Simulation summary

formula & symmetry & case & theory & result \\
\hline
orthorhombic NaCaVO$_4$ & Cmcm, no. 63 & Ti$_{V}$, 1 out of 4 & DD-RSH-CAM & net spin moment of the cell 1 μB \\
Zr3TiS8 & R-3m & sheet, 1 layer & HSE12s & calculated band gap 1.58 eV \\
Sr8BiSb2AsBr4 & Pm & - & TPSSh & calculated band gap 1.43 eV \\
monoclinic Y$_3$Ru$_3$Ga$_8$ & C2/m, no. 12 & Ca$_{Y}$ (16-fold site), 1 out of 6 & r2SCAN & density of states within about 0.4 eV of the Fermi level 0.480 states/eV per atom \\
hexagonal Nb$_2$RuCo$_3$ & P6$_3$/mmc, no. 194 & - & PET-OMat-S (machine-learned potential) & bulk modulus 219 GPa \\
GdPt$_2$In & - & (10-10)-cut slab, roughly 8 Å in thickness, outermost Gd sites occupied by Dy & PBEsol & density of states within about 0.2 eV of the Fermi level 1.356 states/eV per atom; spin polarisation near the Fermi level -63.60 %; largest spin moment on one atom 6.921 μB \\
Y3LuSi4 & Cm & - & r2SCAN & transverse speed of sound in a polycrystal 3.622 km/s; elastic Debye temperature 429.8 K \\
orthorhombic AuCu$_4$ & Immm, no. 71 & neutral Va$_{Cu}$ (next to 1 Au and 11 Cu), supercell of 35 atoms & r2SCAN+SOC & density of states within about 0.4 eV of the Fermi level 0.288 states/eV per atom \\
SiO2 & P1 & C substituting for O (site 3 of 8), 1 in 32 & r2SCAN & net spin moment of the cell 2 μB; largest spin moment on one atom 0.875 μB \\
(001) monoclinic MgAu$_8$Al$_2$ surface & C2/m, no. 12 & 12.4 Å thick & r2SCAN & work function 4.54 eV \\
RuAl2 & Fddd & Te substituting for Al, 1 in 32 & r2SCAN+D3(BJ) & net spin moment of the cell 1.013 μB; largest spin moment on one atom 0.187 μB \\
tetragonal RbMgSb & P4/nmm, no. 129 & - & LDA & volume 31.6 Å³/atom \\